HfTh3Pd12 in P-3m1, No. 164 was studied in PBEsol, where its E_form equals -0.9 eV per atom. The (100) face of hafnium oxide (HfO2) in Pca2_1, No. 29 (t_film = 10.5 Å) was studied in PBE, where its ionization potential (IP) equals 7.0 eV. Within PBEsol, the (001) face of vanadium dioxide(R) (t_film = 5.6 Å) is found to have an average distance from each atom to its closest neighbor of 1.776 angstrom, a distance between the top and bottom atomic planes of the slab of 4.423 angstrom and a minimum nearest-neighbour distance of 1.740 angstrom. A neutral missing aluminum atom (v_Al) (site 3 of 3) in GaAl3N2P2 in Pm, No. 6 (simulation box of 32 atoms) was studied in PBE (remark: doubtful: the moment doesn't fit the electron count, so bands are partly filled on this k-mesh), where its calculated maximum bandgap in the neighbourhood of the Fermi energy equals 0.643 eV and its calculated HOMO-LUMO gap equals 0.000 eV. Within r2SCAN, MgHg3Zn4S8 in R3m is found to have an effective mass of electrons of 0.14 m₀. Within PET-MAD-S 1.6 (machine-learned potential), TaNb3As3P in P1, No. 1 is found to have a modulus of rigidity (Hill average) of 91.22 GPa, a polycrystalline Young's modulus (Hill) of 229.8 GPa, a largest normal-mode wavenumber at the simulation cell's Brillouin-zone center of 340.9 1/cm, an alloy formation enthalpy from the C2 parent compounds Nb4As3P and Ta4As3P of 1.681 meV per atom, an isotropic Poisson ratio (VRH) of 0.259 and a longitudinal sound velocity vl (polycrystalline) of 5.689 km/s. ordered Ga0.8Al0.2P in I-4, No. 82 was studied in PET-OMAD-S (machine-learned potential) (remark: without LO-TO splitting), where its maximum zone-center phonon frequency (no LO-TO splitting) equals 420 1/cm. Within HSE06, Ti substituting for In in ScInN2 in R-3m (under +1.6% of biaxial strain in the (0001) plane ({111} on the underlying cubic axes), 7.69% Ti) is found to have a calculated HOMO-LUMO gap of 1.271 eV, a net spin magnetic moment per cell of 1 μ_B and a highest spin magnetic moment among all atomic sites of 0.678 μ_B. Within revPBE, zinc blende tungsten carbide is found to have a calculated bandgap energy of 0.0 eV. Measurements on WC (P-6m2) find a band gap of 0 eV (a metal, no gap). A neutral Zn-on-Si antisite (site 2 of 2) in ZnSiO3 in Imm2 (30-atom cell) was studied in PBEsol, where its average nearest-neighbor outward relaxation at the defect site equals 0.169 angstrom and its largest displacement magnitude among host-lattice atoms equals 0.231 angstrom. Within PBE, Pd16SbPI2 in I-4, No. 82 is found to have a ρ of 10.20 g/cc, an average distance from each atom to its closest neighbor of 2.506 angstrom, a unit cell dimension a of 7.644 angstrom, a unit-cell edge length c of 11.75 angstrom, an average nearest-neighbor distance around P (CN = 8) of 2.397 angstrom and an average nearest-neighbor distance around Sb (CN = 8) of 2.585 angstrom. Within PBEsol, molybdenum-site manganese (Mn_Mo) in TiMo in Pm-3m, No. 221 (1-in-16 replacement) is found to have a unit cell dimension a of 3.117 angstrom, a mean dopant–neighbour distance over the 8 closest atoms of 2.652 angstrom and a relative change in volume per atom of -0.819 %. A sheet of V2CO2 in I-4m2, No. 119 (3-layer) was studied in PBE+U, where its calculated bandgap energy equals 0.0 eV. Within rev-vdW-DF2, Sc2Ge2S5 in P-3m1, No. 164 is found to have a ρ of 3.531 g/cc, an average distance from each atom to its closest neighbor of 2.598 angstrom, a unit cell dimension a of 3.762 angstrom, a unit-cell edge length c of 15.18 angstrom and an average nearest-neighbor distance around S (CN = 3) of 2.610 angstrom. The (110) surface of anatase-type ZrO2 in I41/amd (8.5 Å film) was studied in r2SCAN, where its calculated bandgap energy equals 4.1 eV. In experiments on bulk ZrO2 (phase not stated), the band gap is 5.8 eV. Mg3Zn2CdTe6 in P31m, No. 157 was studied in r2SCAN, where its unit cell dimension a equals 7.774 angstrom, its unit-cell edge length c equals 7.376 angstrom, its ρ equals 4.652 g/cc, its average distance from each atom to its closest neighbor equals 2.714 angstrom and its minimum nearest-neighbour distance equals 2.658 angstrom. Neutral lithium in an interstitial position (Li_i) in anti-Ruddlesden-Popper Ca4Sb2O (35-atom cell, μi = μi(pure element)) was studied in SevenNet-0 (machine-learned potential), where its formation energy E_f equals -0.3 eV. ordered CdS0.2Te0.8 in R3m, No. 160 was studied in PET-OMAD-S (machine-learned potential), where its E_form equals -0.4 eV per atom. Within LDA, the (100) face of titanium monoselenide (TiSe) in Pnma, No. 62 (t_film = 9.6 Å) (remark: doubtful: the cells may differ in a second way, such as a distortion that only some of them made, so their differences needn't come from the stated change) is found to have an E_vac − EF of 4.9 eV. rhombohedral Sb2Te3 in R-3m (under +2% of biaxial strain in the (0001) plane) was studied in PBE+D3(BJ), where its unit cell dimension a equals 4.360 angstrom and its unit-cell edge length c equals 29.18 angstrom. Experimentally, unstrained Sb2Te3 (hexagonal, R-3m) has a = 4.25, c = 30.48 Å. Within WC, a neutral missing oxygen atom (v_O) (next to 2 Sn) in Ba2TiSnO6 in Amm2, No. 38 (30-atom cell, μi = μi(pure element)) (remark: doubtful: it includes the strain energy of another functional's geometry) is found to have a formation energy E_f of 3.9 eV. Within PBE, Ti2V2Si3Ge in Fmm2, No. 42 is found to have a cell volume per atom of 14 Å^3/atom. Within PBE+D3(BJ), a sheet of InSbTe3 in R3m, No. 160 (3-layer) (remark: doubtful) is found to have an E_vac − EF of 4.5 eV. Within LDA, neutral lithium in an interstitial position (Li_i) in CuGaAl4O8 in F-43m, No. 216 (simulation box of 28 atoms) is found to have a density of states within about 0.4 eV of the Fermi energy of 0.067 states/eV per atom.